First-principles data

HSE06 hybrid DFT gives Y2SrF8 in C2/m, No. 12 a theoretical band gap of 9.86 eV.
r2SCAN meta-GGA gives Au4Ag4Pd in I4/mmm, No. 139 a density of 14.35 g/cm³, an energy above competing phases of 5 meV/atom, a cohesive energy of 3.35 eV/atom and a states at Fermi level of 0.24 per eV per atom.
r2SCAN meta-GGA gives titanium tin carbide MAX phase(10-10) surface a work function of 3.94 eV.
r2SCAN meta-GGA predicts that MnMo5Ta6 in Immm, No. 71 has a shear modulus of 88 GPa and a Young's modulus of 231 GPa.
r2SCAN meta-GGA gives Ti3MnSe6(2-1-16) surface in R-3, No. 148 a surface energy of 0.40 J/m2.
r2SCAN+DMFT at 600 K with a fixed double counting, paramagnetic gives FeW3 in P4/mmm, No. 123 a paramagnet's gap by DMFT of 0.0 eV, a largest instantaneous local moment along one axis by DMFT of 2.11 μB and a paramagnet's largest lasting local moment along one axis by DMFT of 1.26 μB.
r2SCAN+U gives angelellite (Fe4O3(AsO4)2) in P-1 a bulk modulus of 131 GPa.
r2SCAN meta-GGA gives VNdGe3(10-10) surface in P63/mmc, No. 194 a work function of 4.21 eV.